DFT results

Calculations on tetragonal rhodium tin silicide Rh5SnSi (space group P4/mmm) with r²SCAN yield a Rh–Si nearest-neighbor distance of 2.42 Å, a distance between nearest rhodium atoms of 2.70 Å and a Rh–Sn nearest-neighbor distance of 2.75 Å.

Calculations on Hg3HfTe2F6 (space group P-3m1) with r²SCAN+rVV10 yield a Hf–F nearest-neighbor distance of 2.00 Å and a Hg–Te nearest-neighbor distance of 2.66 Å.

Calculations on monoclinic PoI2Br6 (space group C2/c) with r²SCAN+rVV10 yield a Po–Br nearest-neighbor distance of 2.61 Å and an I–Br nearest-neighbor distance of 2.70 Å.

With r²SCAN+rVV10, we obtain for BaSr2CaSb2O (space group I4mm) a Ca–O nearest-neighbor distance of 2.32 Å, a Sr–O nearest-neighbor distance of 2.51 Å, a Ba–Sb nearest-neighbor distance of 3.29 Å and a Sr–Sb nearest-neighbor distance of 3.37 Å.